Computed values

Crystal & Space group & Functional & r2SCAN electronic dielectric constant \\
\hline
cubic rubidium magnesium fluoride & - & DFT (r2SCAN) & 2.14 \\
BaSbO2Cl & Cmcm & DFT (r2SCAN) & 3.77 \\
ZrK₂Br₂Cl₄ & C2/m & DFT (r2SCAN) & 3.06 \\
sulvanite-type copper niobium selenide & - & DFT (r2SCAN) & 6.95 \\
K₄CaC₃N₆ & Im3̄m & DFT (r2SCAN) & 2.99 \\
zinc hydroxyfluoride (Zn(OH)F) & Pnma & DFT (r2SCAN) & 2.76 \\
Cs₂I₂O₃ & R3m & DFT (r2SCAN) & 3.04 \\
rhombohedral double perovskite BiBa₂SbO₆ & - & DFT (r2SCAN) & 4.90 \\
RbGaH₂P₂O₆ & P3̄m1 & DFT (r2SCAN) & 2.43 \\
Na2PtH6 & Fm-3m & DFT (r2SCAN) & 3.13 \\
thallium trichloride (TlCl₃) & R3̄c & DFT (r2SCAN) & 4.96 \\
sodium trisilicate (Na₂Si₃O₇) & C2/c & DFT (r2SCAN) & 2.71 \\
CsScO2 & P63/mmc & DFT (r2SCAN) & 4.23 \\
W₂BeS₇ & C2 & DFT (r2SCAN) & 4.89 \\
CsAuF6 & P3m1 & DFT (r2SCAN) & 2.12 \\
thallium tantalum selenide (Tl₃TaSe₄) & I4̄3m & DFT (r2SCAN) & 7.25 \\